Q: What does LDA give for Sr3Bi2O8 [R-3m]?
A: The formation energy is -2.0 eV/atom.

Q: What does GGA-PBEsol give for SnPtGe [F-43m]?
A: The formation energy is -0.4 eV/atom.

Q: What does HSE give for HfTaMo2 [Fm-3m] (remark: doubtful: it includes the strain energy of another functional's geometry)?
A: The formation energy is 0.0 eV/atom.

Task: estimate the r²SCAN result for BaCu2GeS3Se [P1].
Answer: formation energy -0.9 eV/atom

Q: What does rSCAN give for C5Ge2Si3 [Imm2] (remark: doubtful: it includes the strain energy of another functional's geometry)?
A: The formation energy is 0.7 eV/atom.

Q: What does BLYP give for Li2NaO4Ta [C2/m]?
A: The formation energy is -2.6 eV/atom.

Q: What does PET-OMAD-S (machine-learned potential) give for CaCdCs2Sb2 [P-4m2]?
A: The formation energy is -0.7 eV/atom.

Q: What does MACE-MPA-0 (machine-learned potential) give for MoNb2TaV2 [Cmmm]?
A: The formation energy is 0.0 eV/atom.

Q: What does LAK give for NbPtRu2 [P4/mmm]?
A: The formation energy is -0.5 eV/atom.

Q: What does HSE give for CuF4Mg [P21/c]?
A: The formation energy is -2.8 eV/atom.

Q: What does BLYP give for S5Sc8Se7 [C2] (remark: doubtful: it includes the strain energy of another functional's geometry)?
A: The formation energy is -1.9 eV/atom.

Task: estimate the GGA-PBEsol result for AsMn3Te4 [I-42m] (remark: not the ground state).
Answer: formation energy 0.2 eV/atom

Q: What does HSE give for VZn3 [Fm-3m]?
A: The formation energy is -0.1 eV/atom.

Task: estimate the LDA result for S3SeTe3Y4 [C2] (remark: doubtful: it includes the strain energy of another functional's geometry).
Answer: formation energy -1.7 eV/atom

Task: estimate the r²SCAN result for Mg2S3SeZn2 [R3m].
Answer: formation energy -1.3 eV/atom

Q: What does HSE give for CFe2Ga2Y [P4/mmm]?
A: The formation energy is 0.0 eV/atom.